First-principles data

wurtzite AlN (P6_3mc), C substituting for N complexed with Y substituting for Al, charge state +3, C1 symmetry by HSE06 at r2SCAN's lattice (remark: the structure may be metastable in r2SCAN) -> bond length C-N (at the defect) 1.369 Å
Al3Zr (I4/mmm), D023 structure by RPBE on rescaled r2SCAN geometries (remark: not checked against measurements) -> bulk ballistic conductance per area at 300 K (along [010]) 0.428 ×10¹⁵ S/m²
Cr-doped polar orthorhombic Hf0.5Zr0.5O2 (Pca2₁) with Cr on 18.8% of cation sites and charge-compensating vacancies on 4.69% of O sites, zero external stress, single Hf13Zr13Cr6O61 SQS cell, concerted ferroelectric switching by O migration across the cation layers via Pbcm by r2SCAN+rVV10 (remark: an electronic state is unsure) -> volume per cation site (at the transition state) 31.95 Å³, theoretical band gap (at the transition state) 1.46 eV
Cl_i near the a-HfO2/a-InGaZn4O7 interface, 3.2 Å into the amorphous InGaZn4O7 from interface 2, bonded to 3 Hf + 1 In + 1 Zn at charge +3, bonded to 2 Zn at charge -1 by HSE (remark: one site in one model; includes a wider rearrangement of the stack; involves a charge at which the stack's own anions bond to each other; not converged with the cell's size; its depth differs with its charge; this method missed its lab check) -> effective correlation energy U (charge +2) 0.33 eV, effective correlation energy U (charge +1) 0.70 eV
BN (F-43m), C substituting for B complexed with Si substituting for B, minimum-energy configuration at every charge state by HSE (remark: not checked against measurements) -> lowest principal value of the elastic dipole (positive if it expands the crystal) (charge 0) 7.4 eV, middle principal value of the elastic dipole (positive if it expands the crystal) (charge 0) 16.3 eV, highest principal value of the elastic dipole (positive if it expands the crystal) (charge 0) 37.3 eV
a-TiSi2O6, one NO molecule, at one cell's bottleneck, in a ring of 7 Si and 7 O atoms, centred 1.76 Å from the nearest atom of the undisturbed glass, closest contact N to O 2.48 Å by r2SCAN on r2SCAN+rVV10 geometries (remark: not checked against measurements; a learned potential made the glass; the search can miss sites where the gas takes an electron or reacts) -> barrier to permeation (highest point of the easiest path through the glass, relative to the free gas) 0.87 eV, barrier to diffusion (highest point of the easiest path through the glass, relative to the lowest site) 1.22 eV
InGaZnO4 (P2/m), Si substituting for Ga complexed with the Ga vacancy, cation-ordered structure, total magnetic moment 1 μB for q = -1 and 0 μB for q = -2, metastable configuration at q = -1 by r2SCAN + one-dimensional multiphonon theory with HSE06 coupling (remark: one charge is never the lowest (negative U); such values missed their lab check badly, and real capture can be far faster) -> direct multiphonon capture cross-section at 300 K (electron capture at charge -1) 5.6e-19 cm²
amorphous InGaZnO_x (In/Ga/Zn molar ratio 2/1/3), Ga atom (bonded to 5 O; 3.69 Å from the defect) at interstitial H (charge -1; as H on metal; nearest metals Ga at 1.6 Å, In at 2.1 Å, In at 2.9 Å, Zn at 3.4 Å and Ga at 3.7 Å) by r²SCAN (remark: not checked against measurements; a learned potential made the glass; usually not the lowest form at this charge; includes a lasting rearrangement of the glass; without the cell's charged background, about 0.2 eV higher per unit of positive charge; with the core hole its sign may differ) -> initial-state Ga 1s binding-energy shift (relative to its element's mean in the defect-free film) -0.12 eV, initial-state Ga 1s binding-energy shift (relative to the same atom without the defect) -0.23 eV
amorphous InGaZnO_x (In/Ga/Zn molar ratio 4/1/1), O atom (bonded to 1 In and 2 Zn; 3.40 Å from the defect) at an O vacancy (charge 0; the missing O was bonded to 2 In and 1 Ga; nearest metals In at 1.3 Å, In at 1.9 Å, Ga at 2.6 Å, Zn at 3.1 Å and In at 3.9 Å) by r²SCAN (remark: such values missed their lab check; a learned potential made the glass) -> quadrupole coupling C_Q of ¹⁷O 5.45 MHz, field-gradient asymmetry η 0.07
Ti5Si3 (P6_3/mcm), randomly distributed Ti vacancies, 10% of Ti sites or 6.2 defects per 100 total sites, initial magnetic moments parallel by GGA-PBEsol (remark: relaxed without spin) -> typical distance from Si to the nearest Si 2.91 Å, typical distance from Si to the nearest Ti 2.53 Å, typical distance from Ti to the nearest Ti 3.01 Å
bare (100) face of TiN, C atom (bonded to 2 H and O, and to Ti of the surface) of intact adsorbed HCHO, at a coverage of 0.86/nm² by r2SCAN ΔSCF on r2SCAN+rVV10 geometries (remark: its lab check passed, but had no case like this) -> core-level C 1s binding energy (from the Fermi level, calibrated to one measured line) 284.38 eV
bare (110)-oriented tantalum surface, C atom (in CO; bonded to O, and to 4 Ta of the surface) of the adsorbed product of the step Mo(CO)6 → Mo(CO)5* + CO*, at a coverage of 0.81/nm² by r2SCAN+rVV10 (remark: the product may have lower forms) -> bond length C-O 1.36 Å, shortest bond length C-Ta (to the surface) 2.03 Å, longest bond length C-Ta (to the surface) 2.45 Å, height above the adsorbate-free surface's top heavy atom 1.1 Å
indium gallium oxide (amorphous, 1 In per 5 Ga), O atom (bonded to 3 Ga at 1.90 to 1.93 Å), quenched, defect-free, sample ID 5 by LAK on r2SCAN geometries (remark: such values missed their lab check; a learned potential made the glass) -> quadrupole coupling C_Q of ¹⁷O 4.75 MHz
hydroxylated α-Al2O3(0001), with 15.3 bridging OH per nm², reaction O-H* + Al(iBu)3 → O-Al(iBu)2* + isobutane (first ligand exchange), 1.37 nm² surface cell by r2SCAN+rVV10 (remark: not checked against measurements) -> adsorption energy before reaction (negative if bound) -1.85 eV, reaction energy (from the separated reactants to the separated products) -2.87 eV, reaction energy (from the separated reactants to the separated products, at the best site found) -3.03 eV, reaction energy (from the separated reactants to the adsorbed products, before desorption) -3.34 eV, desorption energy of the gaseous product 0.47 eV
Pd in place of one Pt atom 4.0 Å below the Si-terminated PtSi(011) surface, axes b < a < c by rev-vdW-DF2 (remark: this method missed its lab check on pure metals) -> substitution energy (Pd taken from solid Pd, Pt returned to solid Pt) 0.15 eV
the reaction Co(acac)3* → Co(CH3C(O)CHC(CH2)O)(acac)2* + H* on Co/Si-terminated CoSi(100) precovered with 1.9 N(CH3)2 per nm², 1.56 nm² cell, acac: acetylacetonate by RPBE//rev-vdW-DF2 (remark: the reactant is unbound in this method, so this means little) -> activation barrier from the adsorbed reactant 0.34 eV